binary-encounter-Bethe (BEB) theory on Hartree-Fock orbitals with an ωB97M-V threshold gives gaseous BFBr2 (name: dibromofluoroborane) (remark: not checked against measurements) a total electron-impact ionization cross section at 100 eV of 9.32 Å², a total electron-impact ionization cross section at 200 eV of 7.32 Å², a total electron-impact ionization cross section at 500 eV of 4.28 Å² and a total electron-impact ionization cross section at 1000 eV of 2.60 Å².
binary-encounter-Bethe (BEB) theory on Hartree-Fock orbitals with an ωB97M-V threshold gives gaseous HfCl3(OiPr) (name: trichloro(isopropoxo)hafnium) (remark: not checked against measurements; Hartree-Fock's electronic state may differ from DFT's) a total electron-impact ionization cross section at 100 eV of 21.2 Å², a total electron-impact ionization cross section at 200 eV of 16.9 Å², a total electron-impact ionization cross section at 500 eV of 9.91 Å² and a total electron-impact ionization cross section at 1000 eV of 6.01 Å².
binary-encounter-Bethe (BEB) theory on Hartree-Fock orbitals with an ωB97M-V threshold gives gaseous CH3CF2CH3 (name: 2,2-difluoropropane) (remark: not checked against measurements) a total electron-impact ionization cross section at 100 eV of 8.71 Å², a total electron-impact ionization cross section at 200 eV of 7.52 Å², a total electron-impact ionization cross section at 500 eV of 4.72 Å² and a total electron-impact ionization cross section at 1000 eV of 2.94 Å².
binary-encounter-Bethe (BEB) theory on Hartree-Fock orbitals with an ωB97M-V threshold predicts that gaseous BH2(SMe) (name: (methanethiolato)borane) (remark: not checked against measurements) has a total electron-impact ionization cross section at 100 eV of 8.53 Å², a total electron-impact ionization cross section at 200 eV of 6.53 Å², a total electron-impact ionization cross section at 500 eV of 3.72 Å² and a total electron-impact ionization cross section at 1000 eV of 2.23 Å².
binary-encounter-Bethe (BEB) theory on Hartree-Fock orbitals with an ωB97M-V threshold predicts that gaseous WBr6 (name: tungsten hexabromide) (remark: not checked against measurements; Hartree-Fock's electronic state may differ from DFT's) has a total electron-impact ionization cross section at 100 eV of 25.4 Å², a total electron-impact ionization cross section at 200 eV of 19.2 Å², a total electron-impact ionization cross section at 500 eV of 10.8 Å² and a total electron-impact ionization cross section at 1000 eV of 6.47 Å².
binary-encounter-Bethe (BEB) theory on Hartree-Fock orbitals with an ωB97M-V threshold predicts that gaseous Si(OMe)3(O2CH) (name: (formato)trimethoxysilane) (remark: not checked against measurements) has a total electron-impact ionization cross section at 100 eV of 18.6 Å², a total electron-impact ionization cross section at 200 eV of 15.8 Å², a total electron-impact ionization cross section at 500 eV of 9.71 Å² and a total electron-impact ionization cross section at 1000 eV of 6.00 Å².
binary-encounter-Bethe (BEB) theory on Hartree-Fock orbitals with an ωB97M-V threshold gives gaseous OsF4 (name: osmium tetrafluoride) (remark: not checked against measurements; Hartree-Fock's electronic state may differ from DFT's; a ground state's spin is unsure) a total electron-impact ionization cross section at 100 eV of 7.45 Å², a total electron-impact ionization cross section at 200 eV of 7.04 Å², a total electron-impact ionization cross section at 500 eV of 4.75 Å² and a total electron-impact ionization cross section at 1000 eV of 3.05 Å².
binary-encounter-Bethe (BEB) theory on Hartree-Fock orbitals with an ωB97M-V threshold predicts that gaseous RuOF3 (name: trifluorooxoruthenium) (remark: not checked against measurements; Hartree-Fock's electronic state may differ from DFT's) has a total electron-impact ionization cross section at 100 eV of 7.50 Å², a total electron-impact ionization cross section at 200 eV of 7.06 Å², a total electron-impact ionization cross section at 500 eV of 4.75 Å² and a total electron-impact ionization cross section at 1000 eV of 3.05 Å².
binary-encounter-Bethe (BEB) theory on Hartree-Fock orbitals with an ωB97M-V threshold predicts that gaseous SiH3(nPr) (name: propylsilane) (remark: not checked against measurements) has a total electron-impact ionization cross section at 100 eV of 11.9 Å², a total electron-impact ionization cross section at 200 eV of 9.18 Å², a total electron-impact ionization cross section at 500 eV of 5.27 Å² and a total electron-impact ionization cross section at 1000 eV of 3.16 Å².
binary-encounter-Bethe (BEB) theory on Hartree-Fock orbitals with an ωB97M-V threshold gives gaseous PH2Cl (name: chlorophosphine) (remark: not checked against measurements) a total electron-impact ionization cross section at 100 eV of 6.99 Å², a total electron-impact ionization cross section at 200 eV of 5.28 Å², a total electron-impact ionization cross section at 500 eV of 2.97 Å² and a total electron-impact ionization cross section at 1000 eV of 1.77 Å².
binary-encounter-Bethe (BEB) theory on Hartree-Fock orbitals with an ωB97M-V threshold predicts that gaseous As(NCO)3 (name: tris(isocyanato)arsine) (remark: not checked against measurements) has a total electron-impact ionization cross section at 100 eV of 14.2 Å², a total electron-impact ionization cross section at 200 eV of 12.2 Å², a total electron-impact ionization cross section at 500 eV of 7.55 Å² and a total electron-impact ionization cross section at 1000 eV of 4.68 Å².
binary-encounter-Bethe (BEB) theory on Hartree-Fock orbitals with an ωB97M-V threshold gives gaseous SiH2Br2 (name: dibromosilane) (remark: not checked against measurements) a total electron-impact ionization cross section at 100 eV of 10.6 Å², a total electron-impact ionization cross section at 200 eV of 7.90 Å², a total electron-impact ionization cross section at 500 eV of 4.40 Å² and a total electron-impact ionization cross section at 1000 eV of 2.61 Å².
binary-encounter-Bethe (BEB) theory on Hartree-Fock orbitals with an ωB97M-V threshold predicts that gaseous WF4 (name: tungsten tetrafluoride) (remark: not checked against measurements; Hartree-Fock's electronic state may differ from DFT's) has a total electron-impact ionization cross section at 100 eV of 7.39 Å², a total electron-impact ionization cross section at 200 eV of 6.86 Å², a total electron-impact ionization cross section at 500 eV of 4.58 Å² and a total electron-impact ionization cross section at 1000 eV of 2.93 Å².
binary-encounter-Bethe (BEB) theory on Hartree-Fock orbitals with an ωB97M-V threshold gives gaseous Sc(SH)3 (name: tris(sulfanyl)scandium) (remark: not checked against measurements; Hartree-Fock's electronic state may differ from DFT's) a total electron-impact ionization cross section at 100 eV of 14.5 Å², a total electron-impact ionization cross section at 200 eV of 10.9 Å², a total electron-impact ionization cross section at 500 eV of 6.12 Å² and a total electron-impact ionization cross section at 1000 eV of 3.65 Å².
binary-encounter-Bethe (BEB) theory on Hartree-Fock orbitals with an ωB97M-V threshold gives gaseous SnCl2 (name: tin dichloride) (remark: not checked against measurements) a total electron-impact ionization cross section at 100 eV of 9.59 Å², a total electron-impact ionization cross section at 200 eV of 7.19 Å², a total electron-impact ionization cross section at 500 eV of 4.02 Å² and a total electron-impact ionization cross section at 1000 eV of 2.39 Å².
binary-encounter-Bethe (BEB) theory on Hartree-Fock orbitals with an ωB97M-V threshold predicts that gaseous NiHBr (name: bromohydridonickel) (remark: not checked against measurements; Hartree-Fock's electronic state may differ from DFT's) has a total electron-impact ionization cross section at 100 eV of 7.35 Å², a total electron-impact ionization cross section at 200 eV of 5.82 Å², a total electron-impact ionization cross section at 500 eV of 3.54 Å² and a total electron-impact ionization cross section at 1000 eV of 2.21 Å².
binary-encounter-Bethe (BEB) theory on Hartree-Fock orbitals with an ωB97M-V threshold predicts that gaseous YCl3(CO) (name: carbonyltrichloroyttrium) (remark: not checked against measurements; Hartree-Fock's electronic state may differ from DFT's) has a total electron-impact ionization cross section at 100 eV of 14.9 Å², a total electron-impact ionization cross section at 200 eV of 11.8 Å², a total electron-impact ionization cross section at 500 eV of 6.91 Å² and a total electron-impact ionization cross section at 1000 eV of 4.19 Å².
binary-encounter-Bethe (BEB) theory on Hartree-Fock orbitals with an ωB97M-V threshold predicts that gaseous PdO(OH) (name: hydroxooxopalladium) (remark: not checked against measurements; its ionization threshold is unsure; Hartree-Fock's electronic state may differ from DFT's) has a total electron-impact ionization cross section at 100 eV of 7.52 Å², a total electron-impact ionization cross section at 200 eV of 6.61 Å², a total electron-impact ionization cross section at 500 eV of 4.23 Å² and a total electron-impact ionization cross section at 1000 eV of 2.66 Å².
binary-encounter-Bethe (BEB) theory on Hartree-Fock orbitals with an ωB97M-V threshold gives gaseous CoCl2(OH2) (name: aquadichlorocobalt) (remark: not checked against measurements; Hartree-Fock's electronic state may differ from DFT's) a total electron-impact ionization cross section at 100 eV of 11.5 Å², a total electron-impact ionization cross section at 200 eV of 9.37 Å², a total electron-impact ionization cross section at 500 eV of 5.74 Å² and a total electron-impact ionization cross section at 1000 eV of 3.56 Å².
binary-encounter-Bethe (BEB) theory on Hartree-Fock orbitals with an ωB97M-V threshold gives gaseous GeH3Br (name: bromogermane) (remark: not checked against measurements) a total electron-impact ionization cross section at 100 eV of 8.09 Å², a total electron-impact ionization cross section at 200 eV of 5.96 Å², a total electron-impact ionization cross section at 500 eV of 3.29 Å² and a total electron-impact ionization cross section at 1000 eV of 1.94 Å².
binary-encounter-Bethe (BEB) theory on Hartree-Fock orbitals with an ωB97M-V threshold gives gaseous ZnFI (name: fluoroiodozinc) (remark: not checked against measurements) a total electron-impact ionization cross section at 100 eV of 8.05 Å², a total electron-impact ionization cross section at 200 eV of 6.60 Å², a total electron-impact ionization cross section at 500 eV of 4.16 Å² and a total electron-impact ionization cross section at 1000 eV of 2.64 Å².
binary-encounter-Bethe (BEB) theory on Hartree-Fock orbitals with an ωB97M-V threshold predicts that gaseous TiF4(OMe2) (name: (dimethyl ether)tetrafluorotitanium) (remark: not checked against measurements; Hartree-Fock's electronic state may differ from DFT's) has a total electron-impact ionization cross section at 100 eV of 12.7 Å², a total electron-impact ionization cross section at 200 eV of 11.5 Å², a total electron-impact ionization cross section at 500 eV of 7.44 Å² and a total electron-impact ionization cross section at 1000 eV of 4.70 Å².
binary-encounter-Bethe (BEB) theory on Hartree-Fock orbitals with an ωB97M-V threshold predicts that gaseous HfCl(OMe)3 (name: chlorotrimethoxohafnium) (remark: not checked against measurements; Hartree-Fock's electronic state may differ from DFT's) has a total electron-impact ionization cross section at 100 eV of 19.4 Å², a total electron-impact ionization cross section at 200 eV of 15.9 Å², a total electron-impact ionization cross section at 500 eV of 9.57 Å² and a total electron-impact ionization cross section at 1000 eV of 5.86 Å².
binary-encounter-Bethe (BEB) theory on Hartree-Fock orbitals with an ωB97M-V threshold gives gaseous IrMeF3 (name: trifluoro(methyl)iridium) (remark: not checked against measurements; Hartree-Fock's electronic state may differ from DFT's; a ground state's spin is unsure) a total electron-impact ionization cross section at 100 eV of 9.44 Å², a total electron-impact ionization cross section at 200 eV of 8.48 Å², a total electron-impact ionization cross section at 500 eV of 5.51 Å² and a total electron-impact ionization cross section at 1000 eV of 3.48 Å².